DFT results

| compound | symmetry | system | theory | remark | surface energy σ [J/m²] |
|---|---|---|---|---|---|
| ordered HgSe0.6Te0.4 | Imm2, No. 44 | (100) surface, slab thickness = 8.9 Å | optPBE-vdW | doubtful: it includes the strain energy of another functional's geometry | 0.21 |
| SrInN | P4/nmm | (100) surface, 9.6 Å film | vdW-DF2 | doubtful: it includes the strain energy of another functional's geometry | 0.79 |
| YbFe2Ge2 | I4/mmm | (100) surface, 3.9 Å film | PBEsol | - | 1.64 |
| intermetallic TaRh2 | Cmmm, No. 65 | (100) surface, slab thickness = 7.8 Å | r²SCAN | - | 2.84 |
| platinum tin antimonide Pt7SnSb2 | I4/mmm, No. 139 | (100) surface, slab thickness = 4.0 Å | r²SCAN | - | 1.33 |
| scandium zinc nitride Sc3ZnN | R-3c, No. 167 | (10-10) surface, slab thickness = 5.3 Å | r2SCAN+D3(BJ) | doubtful: it includes the strain energy of another functional's geometry | 2.05 |
| PbBrI | Pnma | (010) surface, 11.2 Å film | PBEsol+D3(BJ) | doubtful: it includes the strain energy of another functional's geometry | 0.52 |
| MgScAu2Si2 | P-6m2 | (11-20) surface, 6.3 Å film | HSE06 | doubtful: it includes the strain energy of another functional's geometry | 1.36 |
| magnesium mercury beryllium sulfide MgHgBeS3 | P3m1, No. 156 | (11-20) surface, slab thickness = 5.8 Å | WC | doubtful: it includes the strain energy of another functional's geometry | 0.46 |
| intermetallic Cr8Co | I4/mmm, No. 139 | (100) surface, slab thickness = 8.4 Å | SevenNet-l3i5 (machine-learned potential) | - | 3.54 |
| barium lanthanum tin oxide BaLa2SnO6 | P21/c, No. 14 | (001) surface, slab thickness = 8.7 Å | r²SCAN | - | 1.20 |
| Pb3SeSn3Te5 | P2/m, No. 10 | (110) surface, slab thickness = 7.7 Å | mBEEF | doubtful: it includes the strain energy of another functional's geometry | 0.24 |